First-principles data

We ran CCSD(T)//ωB97X-D3(BJ) on gas-phase Br⁺ formation via e⁻ + PtBr → Pt + Br⁺ + 2e⁻ (remark: not checked against measurements; includes a large, rough spin-orbit shift; a ground state's spin is unsure) and found that its thermochemical threshold energy at 0 K is 14.51 eV. When gas-phase dissociative electron capture by [AlF<sub>3</sub>(thf)] producing F⁻ and neutral [AlF<sub>2</sub>(thf)] (thf: tetrahydrofuran) is calculated with PBE0-D3(BJ)//ωB97X-D3(BJ) (remark: not checked against measurements), the thermochemical threshold energy at 0 K is 3.69 eV. We ran CCSD(T)//ωB97X-D3(BJ) on the gas-phase electron-impact dissociative ionization GeH<sub>2</sub>(SiH<sub>3</sub>) + e⁻ → GeH(SiH<sub>3</sub>)⁺ (rearranged) + H + 2e⁻ (remark: not checked against measurements) and found that its thermochemical threshold energy at 0 K is 10.65 eV. We ran B2GP-PLYP-D3(BJ)//ωB97X-D3(BJ) on the gas-phase dissociative ionization e⁻ + Rh(acac)(C4H6) → Rh(acac)⁺ + 1,3-C4H6 + 2 e⁻ (acac: acetylacetonato, ligand: butadiene) (remark: not checked against measurements) and found that its thermochemical threshold energy at 0 K is 10.42 eV. When the gas-phase ion-pair formation e⁻ + Ta(NtBu)(NEtMe)2 → Ta(NtBu)(NEtMe)⁻ + NEtMe⁺ (rearranged) + e⁻ is calculated with ωB97M-V//ωB97X-D3(BJ) (remark: not checked against measurements), the thermochemical threshold energy at 0 K is 8.42 eV. We ran CCSD(T)//ωB97X-D3(BJ) on the gas-phase dissociative ionization e⁻ + MnMe(CO)2 → MnMe(CO)⁺ + CO + 2 e⁻ (remark: not checked against measurements) and found that its thermochemical threshold energy at 0 K is 6.88 eV. We ran r²SCAN-D4//ωB97X-D3(BJ) on the gas-phase dissociative electron attachment e⁻ + MoCpF → MoCp + F⁻ (remark: not checked against measurements) and found that its thermochemical threshold energy at 0 K is 3.19 eV. We ran B2GP-PLYP-D3(BJ)//ωB97X-D3(BJ) on the gas-phase EI fragmentation pathway RuCl₂Br + e⁻ → RuClBr + Cl⁺ + 2e⁻ (remark: not checked against measurements) and found that its thermochemical threshold energy at 0 K is 15.42 eV. We ran B2GP-PLYP-D3(BJ)//ωB97X-D3(BJ) on the gas-phase dissociative electron attachment e⁻ + TiPhCl3 → TiCl3 + Ph⁻ (remark: not checked against measurements) and found that its thermochemical threshold energy at 0 K is 1.87 eV. We ran ωB97M-V//ωB97X-D3(BJ) on the formation of the HOPHO<sub>2</sub>⁺/H⁻ ion pair (cation rearranged) in electron collisions with free H<sub>3</sub>PO<sub>3</sub> molecules (parent molecule: phosphonic acid) (remark: not checked against measurements) and found that its thermochemical threshold energy at 0 K is 11.18 eV. We ran CCSD(T)//ωB97X-D3(BJ) on the gas-phase dissociative ionization e⁻ + SiCl3(NMe2) → SiCl3 + NMe2⁺ + 2 e⁻ (remark: not checked against measurements; a ground state's spin is unsure; the ion is taken intact, though it has a lower isomer) and found that its thermochemical threshold energy at 0 K is 13.20 eV. When the dissociative (e,2e) reaction of gas-phase RuOBr<sub>2</sub> leading to neutral RuBr<sub>2</sub> and the O⁺ ion is calculated with ωB97M-V//ωB97X-D3(BJ) (remark: not checked against measurements; a ground state's spin is unsure), the thermochemical threshold energy at 0 K is 17.87 eV. When the gas-phase dissociative ionization e⁻ + GaH2Ph → GaH2 + Ph⁺ + 2 e⁻ is calculated with CCSD(T)//ωB97X-D3(BJ) (remark: not checked against measurements), the thermochemical threshold energy at 0 K is 12.02 eV. When dissociative ionization of gas-phase Si(SiCl<sub>3</sub>)Cl<sub>2</sub> by electron impact to give Si(SiCl<sub>3</sub>)Cl⁺ + Cl + 2e⁻ is calculated with r²SCAN-D4//ωB97X-D3(BJ) (remark: not checked against measurements), the thermochemical threshold energy at 0 K is 12.00 eV. When the gas-phase ion-pair formation e⁻ + SiH3(NEt2) → SiH3⁻ + NEt2⁺ (rearranged) + e⁻ is calculated with B2GP-PLYP-D3(BJ)//ωB97X-D3(BJ) (remark: not checked against measurements), the thermochemical threshold energy at 0 K is 7.57 eV. We ran CCSD(T)//ωB97X-D3(BJ) on the gas-phase dissociative electron attachment e⁻ + Si(iPr)F3 → Si(iPr)F2 + F⁻ (remark: not checked against measurements) and found that its thermochemical threshold energy at 0 K is 3.73 eV.